Calculated properties

TaRhSi [Pnma], r2SCAN structure, axes b < a < c / r2SCAN + Boltzmann transport with a constant mean free path (remark: not checked against measurements) / transverse orbital magnetoresistance Δρ/ρ (averaged over three axes, with field times mean free path at 100 T nm) 2.7 % / transverse orbital magnetoresistance Δρ/ρ (averaged over three axes, with field times mean free path at 1000 T nm) 99 % / longitudinal orbital magnetoresistance Δρ/ρ (averaged over three axes, with field times mean free path at 100 T nm) 1.3 % / longitudinal orbital magnetoresistance Δρ/ρ (averaged over three axes, with field times mean free path at 1000 T nm) 28 %
ZrNi4Zn [F-43m], r2SCAN structure / PBEsol + Boltzmann transport with a constant mean free path (remark: not checked against measurements) / transverse orbital magnetoresistance Δρ/ρ (averaged over three axes, with field times mean free path at 100 T nm) 2.1 % / transverse orbital magnetoresistance Δρ/ρ (averaged over three axes, with field times mean free path at 1000 T nm) 75 % / longitudinal orbital magnetoresistance Δρ/ρ (averaged over three axes, with field times mean free path at 100 T nm) 1.1 % / longitudinal orbital magnetoresistance Δρ/ρ (averaged over three axes, with field times mean free path at 1000 T nm) 23 %
rock-salt SnSb, r2SCAN structure / r2SCAN + Boltzmann transport with a constant mean free path (remark: not checked against measurements; without dispersion, so weakly bound layers or chains may lie too far apart) / transverse orbital magnetoresistance Δρ/ρ (averaged over three axes, with field times mean free path at 100 T nm) 0.92 % / transverse orbital magnetoresistance Δρ/ρ (averaged over three axes, with field times mean free path at 1000 T nm) 18 % / longitudinal orbital magnetoresistance Δρ/ρ (averaged over three axes, with field times mean free path at 100 T nm) 0.14 % / longitudinal orbital magnetoresistance Δρ/ρ (averaged over three axes, with field times mean free path at 1000 T nm) 4.8 %
Lu2Ni2In [P4/mbm], r2SCAN structure / LAK + Boltzmann transport with a constant mean free path (remark: not checked against measurements) / transverse orbital magnetoresistance Δρ/ρ (averaged over three axes, with field times mean free path at 100 T nm) 2.8 % / transverse orbital magnetoresistance Δρ/ρ (averaged over three axes, with field times mean free path at 1000 T nm) 66 % / longitudinal orbital magnetoresistance Δρ/ρ (averaged over three axes, with field times mean free path at 100 T nm) 0.68 % / longitudinal orbital magnetoresistance Δρ/ρ (averaged over three axes, with field times mean free path at 1000 T nm) 10 %
SnNb3S6 [P6_322], r2SCAN structure / r2SCAN+SOC + Boltzmann transport with a constant mean free path (remark: not checked against measurements) / transverse orbital magnetoresistance Δρ/ρ (averaged over three axes, with field times mean free path at 100 T nm) 1.1 % / transverse orbital magnetoresistance Δρ/ρ (averaged over three axes, with field times mean free path at 1000 T nm) 52 % / longitudinal orbital magnetoresistance Δρ/ρ (averaged over three axes, with field times mean free path at 100 T nm) 0.022 % / longitudinal orbital magnetoresistance Δρ/ρ (averaged over three axes, with field times mean free path at 1000 T nm) 0.24 %
Heusler Ni2ZrIn [Fm-3m], r2SCAN structure / PBEsol + Boltzmann transport with a constant mean free path (remark: not checked against measurements) / transverse orbital magnetoresistance Δρ/ρ (averaged over three axes, with field times mean free path at 100 T nm) 1.6 % / transverse orbital magnetoresistance Δρ/ρ (averaged over three axes, with field times mean free path at 1000 T nm) 44 % / longitudinal orbital magnetoresistance Δρ/ρ (averaged over three axes, with field times mean free path at 100 T nm) 1.1 % / longitudinal orbital magnetoresistance Δρ/ρ (averaged over three axes, with field times mean free path at 1000 T nm) 18 %
TiP-type HfAs, r2SCAN structure / PBEsol + Boltzmann transport with a constant mean free path (remark: not checked against measurements) / transverse orbital magnetoresistance Δρ/ρ (averaged over three axes, with field times mean free path at 100 T nm) 4.7 % / transverse orbital magnetoresistance Δρ/ρ (averaged over three axes, with field times mean free path at 1000 T nm) 120 % / longitudinal orbital magnetoresistance Δρ/ρ (averaged over three axes, with field times mean free path at 100 T nm) 2.8 % / longitudinal orbital magnetoresistance Δρ/ρ (averaged over three axes, with field times mean free path at 1000 T nm) 40 %
Lu4Ni13C4 [Cmmm], r2SCAN structure, axes c < a < b / LAK + Boltzmann transport with a constant mean free path (remark: not checked against measurements) / transverse orbital magnetoresistance Δρ/ρ (averaged over three axes, with field times mean free path at 100 T nm) 3.9 % / transverse orbital magnetoresistance Δρ/ρ (averaged over three axes, with field times mean free path at 1000 T nm) 65 % / longitudinal orbital magnetoresistance Δρ/ρ (averaged over three axes, with field times mean free path at 100 T nm) 1.4 % / longitudinal orbital magnetoresistance Δρ/ρ (averaged over three axes, with field times mean free path at 1000 T nm) 21 %
Zr5Sn4 [P6_3/mcm], r2SCAN structure / PBEsol + Boltzmann transport with a constant mean free path (remark: not checked against measurements) / transverse orbital magnetoresistance Δρ/ρ (averaged over three axes, with field times mean free path at 100 T nm) 5.4 % / transverse orbital magnetoresistance Δρ/ρ (averaged over three axes, with field times mean free path at 1000 T nm) 93 % / longitudinal orbital magnetoresistance Δρ/ρ (averaged over three axes, with field times mean free path at 100 T nm) 2.3 % / longitudinal orbital magnetoresistance Δρ/ρ (averaged over three axes, with field times mean free path at 1000 T nm) 28 %
LaAu2Si2 [I4/mmm], r2SCAN structure / HSE06 + Boltzmann transport with a constant mean free path (remark: not checked against measurements) / transverse orbital magnetoresistance Δρ/ρ (averaged over three axes, with field times mean free path at 100 T nm) 0.52 % / transverse orbital magnetoresistance Δρ/ρ (averaged over three axes, with field times mean free path at 1000 T nm) 23 % / longitudinal orbital magnetoresistance Δρ/ρ (averaged over three axes, with field times mean free path at 100 T nm) 0.44 % / longitudinal orbital magnetoresistance Δρ/ρ (averaged over three axes, with field times mean free path at 1000 T nm) 21 %
Zr5Sn3P [P6_3/mcm], r2SCAN structure / HSE06 + Boltzmann transport with a constant mean free path (remark: not checked against measurements) / transverse orbital magnetoresistance Δρ/ρ (averaged over three axes, with field times mean free path at 100 T nm) 4.7 % / transverse orbital magnetoresistance Δρ/ρ (averaged over three axes, with field times mean free path at 1000 T nm) 95 % / longitudinal orbital magnetoresistance Δρ/ρ (averaged over three axes, with field times mean free path at 100 T nm) 2.2 % / longitudinal orbital magnetoresistance Δρ/ρ (averaged over three axes, with field times mean free path at 1000 T nm) 27 %
Sc3Cu4Ge4 [Immm], r2SCAN structure, axes a < b < c / r2SCAN+SOC + Boltzmann transport with a constant mean free path (remark: not checked against measurements) / transverse orbital magnetoresistance Δρ/ρ (averaged over three axes, with field times mean free path at 100 T nm) 1.2 % / transverse orbital magnetoresistance Δρ/ρ (averaged over three axes, with field times mean free path at 1000 T nm) 33 % / longitudinal orbital magnetoresistance Δρ/ρ (averaged over three axes, with field times mean free path at 100 T nm) 0.44 % / longitudinal orbital magnetoresistance Δρ/ρ (averaged over three axes, with field times mean free path at 1000 T nm) 7.6 %
LiMg2Tl [Fm-3m], r2SCAN structure / HSE06 + Boltzmann transport with a constant mean free path (remark: not checked against measurements; the lattice has imaginary phonons at 295 K in one or more functionals) / transverse orbital magnetoresistance Δρ/ρ (averaged over three axes, with field times mean free path at 100 T nm) 2.8 % / transverse orbital magnetoresistance Δρ/ρ (averaged over three axes, with field times mean free path at 1000 T nm) 87 % / longitudinal orbital magnetoresistance Δρ/ρ (averaged over three axes, with field times mean free path at 100 T nm) 1.7 % / longitudinal orbital magnetoresistance Δρ/ρ (averaged over three axes, with field times mean free path at 1000 T nm) 34 %
CsAgCl3 [I4/mmm], r2SCAN structure / LAK + Boltzmann transport with a constant mean free path (remark: not checked against measurements; without dispersion, so weakly bound layers or chains may lie too far apart) / transverse orbital magnetoresistance Δρ/ρ (averaged over three axes, with field times mean free path at 100 T nm) 1.5 % / transverse orbital magnetoresistance Δρ/ρ (averaged over three axes, with field times mean free path at 1000 T nm) 53 % / longitudinal orbital magnetoresistance Δρ/ρ (averaged over three axes, with field times mean free path at 100 T nm) 0.34 % / longitudinal orbital magnetoresistance Δρ/ρ (averaged over three axes, with field times mean free path at 1000 T nm) 6.5 %
LaAg3Al2 [P6/mmm], r2SCAN structure / r2SCAN+SOC + Boltzmann transport with a constant mean free path (remark: not checked against measurements) / transverse orbital magnetoresistance Δρ/ρ (averaged over three axes, with field times mean free path at 100 T nm) 1.8 % / transverse orbital magnetoresistance Δρ/ρ (averaged over three axes, with field times mean free path at 1000 T nm) 50 % / longitudinal orbital magnetoresistance Δρ/ρ (averaged over three axes, with field times mean free path at 100 T nm) 0.83 % / longitudinal orbital magnetoresistance Δρ/ρ (averaged over three axes, with field times mean free path at 1000 T nm) 18 %
Y2Al3Si2 [C2/m], r2SCAN structure, axes b < c < a / PBEsol + Boltzmann transport with a constant mean free path (remark: not checked against measurements) / transverse orbital magnetoresistance Δρ/ρ (averaged over three axes, with field times mean free path at 100 T nm) 1.4 % / transverse orbital magnetoresistance Δρ/ρ (averaged over three axes, with field times mean free path at 1000 T nm) 45 % / longitudinal orbital magnetoresistance Δρ/ρ (averaged over three axes, with field times mean free path at 100 T nm) 0.99 % / longitudinal orbital magnetoresistance Δρ/ρ (averaged over three axes, with field times mean free path at 1000 T nm) 32 %
Sc2Os5B4 [Pbam], r2SCAN structure, axes c < a < b / r2SCAN+SOC + Boltzmann transport with a constant mean free path (remark: not checked against measurements) / transverse orbital magnetoresistance Δρ/ρ (averaged over three axes, with field times mean free path at 100 T nm) 2.2 % / transverse orbital magnetoresistance Δρ/ρ (averaged over three axes, with field times mean free path at 1000 T nm) 54 % / longitudinal orbital magnetoresistance Δρ/ρ (averaged over three axes, with field times mean free path at 100 T nm) 0.28 % / longitudinal orbital magnetoresistance Δρ/ρ (averaged over three axes, with field times mean free path at 1000 T nm) 4.9 %
LaPdSn [P-62m], r2SCAN structure / LAK + Boltzmann transport with a constant mean free path (remark: not checked against measurements) / transverse orbital magnetoresistance Δρ/ρ (averaged over three axes, with field times mean free path at 100 T nm) 1.1 % / transverse orbital magnetoresistance Δρ/ρ (averaged over three axes, with field times mean free path at 1000 T nm) 59 % / longitudinal orbital magnetoresistance Δρ/ρ (averaged over three axes, with field times mean free path at 100 T nm) 0.12 % / longitudinal orbital magnetoresistance Δρ/ρ (averaged over three axes, with field times mean free path at 1000 T nm) 2.3 %
alpha-MoSi2 [I4/mmm], r2SCAN structure / r2SCAN+SOC + Boltzmann transport with a constant mean free path (remark: not checked against measurements) / transverse orbital magnetoresistance Δρ/ρ (averaged over three axes, with field times mean free path at 100 T nm) 0.48 % / transverse orbital magnetoresistance Δρ/ρ (averaged over three axes, with field times mean free path at 1000 T nm) 29 % / longitudinal orbital magnetoresistance Δρ/ρ (averaged over three axes, with field times mean free path at 100 T nm) 0.011 % / longitudinal orbital magnetoresistance Δρ/ρ (averaged over three axes, with field times mean free path at 1000 T nm) 0.41 %
HfWSi [Pnma], r2SCAN structure, axes b < a < c / r2SCAN + Boltzmann transport with a constant mean free path (remark: not checked against measurements) / transverse orbital magnetoresistance Δρ/ρ (averaged over three axes, with field times mean free path at 100 T nm) 3.2 % / transverse orbital magnetoresistance Δρ/ρ (averaged over three axes, with field times mean free path at 1000 T nm) 80 % / longitudinal orbital magnetoresistance Δρ/ρ (averaged over three axes, with field times mean free path at 100 T nm) 1.4 % / longitudinal orbital magnetoresistance Δρ/ρ (averaged over three axes, with field times mean free path at 1000 T nm) 28 %
Ba2PdP3 [P2_1/c], r2SCAN structure, axes a < b < c / LAK + Boltzmann transport with a constant mean free path (remark: not checked against measurements; without dispersion, so weakly bound layers or chains may lie too far apart) / transverse orbital magnetoresistance Δρ/ρ (averaged over three axes, with field times mean free path at 100 T nm) 4.4 % / transverse orbital magnetoresistance Δρ/ρ (averaged over three axes, with field times mean free path at 1000 T nm) 86 % / longitudinal orbital magnetoresistance Δρ/ρ (averaged over three axes, with field times mean free path at 100 T nm) 2.7 % / longitudinal orbital magnetoresistance Δρ/ρ (averaged over three axes, with field times mean free path at 1000 T nm) 41 %
Sr2Rh5B4 [Fmmm], r2SCAN structure, axes a < b < c / r2SCAN+SOC + Boltzmann transport with a constant mean free path (remark: not checked against measurements) / transverse orbital magnetoresistance Δρ/ρ (averaged over three axes, with field times mean free path at 100 T nm) 1.5 % / transverse orbital magnetoresistance Δρ/ρ (averaged over three axes, with field times mean free path at 1000 T nm) 43 % / longitudinal orbital magnetoresistance Δρ/ρ (averaged over three axes, with field times mean free path at 100 T nm) 0.62 % / longitudinal orbital magnetoresistance Δρ/ρ (averaged over three axes, with field times mean free path at 1000 T nm) 17 %
LaMgAg [P-62m], r2SCAN structure / r2SCAN+SOC + Boltzmann transport with a constant mean free path (remark: not checked against measurements) / transverse orbital magnetoresistance Δρ/ρ (averaged over three axes, with field times mean free path at 100 T nm) 2.0 % / transverse orbital magnetoresistance Δρ/ρ (averaged over three axes, with field times mean free path at 1000 T nm) 64 % / longitudinal orbital magnetoresistance Δρ/ρ (averaged over three axes, with field times mean free path at 100 T nm) 1.1 % / longitudinal orbital magnetoresistance Δρ/ρ (averaged over three axes, with field times mean free path at 1000 T nm) 22 %
HfCuSi [Pnma], r2SCAN structure, axes b < a < c / LAK + Boltzmann transport with a constant mean free path (remark: not checked against measurements) / transverse orbital magnetoresistance Δρ/ρ (averaged over three axes, with field times mean free path at 100 T nm) 1.4 % / transverse orbital magnetoresistance Δρ/ρ (averaged over three axes, with field times mean free path at 1000 T nm) 45 % / longitudinal orbital magnetoresistance Δρ/ρ (averaged over three axes, with field times mean free path at 100 T nm) 0.94 % / longitudinal orbital magnetoresistance Δρ/ρ (averaged over three axes, with field times mean free path at 1000 T nm) 26 %
BaHg [Pm-3m], r2SCAN structure / r2SCAN+SOC + Boltzmann transport with a constant mean free path (remark: not checked against measurements) / transverse orbital magnetoresistance Δρ/ρ (averaged over three axes, with field times mean free path at 100 T nm) 0.39 % / transverse orbital magnetoresistance Δρ/ρ (averaged over three axes, with field times mean free path at 1000 T nm) 24 % / longitudinal orbital magnetoresistance Δρ/ρ (averaged over three axes, with field times mean free path at 100 T nm) 0.055 % / longitudinal orbital magnetoresistance Δρ/ρ (averaged over three axes, with field times mean free path at 1000 T nm) 1.8 %
TiPdSi [Pnma], r2SCAN structure, axes b < a < c / r2SCAN+SOC + Boltzmann transport with a constant mean free path (remark: not checked against measurements) / transverse orbital magnetoresistance Δρ/ρ (averaged over three axes, with field times mean free path at 100 T nm) 5.0 % / transverse orbital magnetoresistance Δρ/ρ (averaged over three axes, with field times mean free path at 1000 T nm) 170 % / longitudinal orbital magnetoresistance Δρ/ρ (averaged over three axes, with field times mean free path at 100 T nm) 0.71 % / longitudinal orbital magnetoresistance Δρ/ρ (averaged over three axes, with field times mean free path at 1000 T nm) 10 %
WP2 [Cmc2_1], r2SCAN structure, axes a < c < b / LAK + Boltzmann transport with a constant mean free path (remark: not checked against measurements) / transverse orbital magnetoresistance Δρ/ρ (averaged over three axes, with field times mean free path at 100 T nm) 0.53 % / transverse orbital magnetoresistance Δρ/ρ (averaged over three axes, with field times mean free path at 1000 T nm) 29 % / longitudinal orbital magnetoresistance Δρ/ρ (averaged over three axes, with field times mean free path at 100 T nm) 0.089 % / longitudinal orbital magnetoresistance Δρ/ρ (averaged over three axes, with field times mean free path at 1000 T nm) 5.0 %
A15 Mo3Ga, r2SCAN structure / LAK + Boltzmann transport with a constant mean free path (remark: not checked against measurements) / transverse orbital magnetoresistance Δρ/ρ (averaged over three axes, with field times mean free path at 100 T nm) 1.4 % / transverse orbital magnetoresistance Δρ/ρ (averaged over three axes, with field times mean free path at 1000 T nm) 31 % / longitudinal orbital magnetoresistance Δρ/ρ (averaged over three axes, with field times mean free path at 100 T nm) 0.22 % / longitudinal orbital magnetoresistance Δρ/ρ (averaged over three axes, with field times mean free path at 1000 T nm) 2.6 %
CrB-type SrGe [Cmcm], r2SCAN structure, axes c < a < b / LAK + Boltzmann transport with a constant mean free path (remark: not checked against measurements) / transverse orbital magnetoresistance Δρ/ρ (averaged over three axes, with field times mean free path at 100 T nm) 1.2 % / transverse orbital magnetoresistance Δρ/ρ (averaged over three axes, with field times mean free path at 1000 T nm) 61 % / longitudinal orbital magnetoresistance Δρ/ρ (averaged over three axes, with field times mean free path at 100 T nm) 0.26 % / longitudinal orbital magnetoresistance Δρ/ρ (averaged over three axes, with field times mean free path at 1000 T nm) 5.6 %
YRu2Ge2 [I4/mmm], r2SCAN structure / r2SCAN + Boltzmann transport with a constant mean free path (remark: not checked against measurements) / transverse orbital magnetoresistance Δρ/ρ (averaged over three axes, with field times mean free path at 100 T nm) 0.38 % / transverse orbital magnetoresistance Δρ/ρ (averaged over three axes, with field times mean free path at 1000 T nm) 15 % / longitudinal orbital magnetoresistance Δρ/ρ (averaged over three axes, with field times mean free path at 100 T nm) 0.12 % / longitudinal orbital magnetoresistance Δρ/ρ (averaged over three axes, with field times mean free path at 1000 T nm) 4.8 %
BaNi2Ge2 [I4/mmm], r2SCAN structure / r2SCAN+SOC + Boltzmann transport with a constant mean free path (remark: not checked against measurements) / transverse orbital magnetoresistance Δρ/ρ (averaged over three axes, with field times mean free path at 100 T nm) 0.84 % / transverse orbital magnetoresistance Δρ/ρ (averaged over three axes, with field times mean free path at 1000 T nm) 24 % / longitudinal orbital magnetoresistance Δρ/ρ (averaged over three axes, with field times mean free path at 100 T nm) 0.30 % / longitudinal orbital magnetoresistance Δρ/ρ (averaged over three axes, with field times mean free path at 1000 T nm) 5.7 %
Mo6SbS8 [R-3], r2SCAN structure / PBEsol + Boltzmann transport with a constant mean free path (remark: not checked against measurements) / transverse orbital magnetoresistance Δρ/ρ (averaged over three axes, with field times mean free path at 100 T nm) 1.8 % / transverse orbital magnetoresistance Δρ/ρ (averaged over three axes, with field times mean free path at 1000 T nm) 45 % / longitudinal orbital magnetoresistance Δρ/ρ (averaged over three axes, with field times mean free path at 100 T nm) 1.0 % / longitudinal orbital magnetoresistance Δρ/ρ (averaged over three axes, with field times mean free path at 1000 T nm) 24 %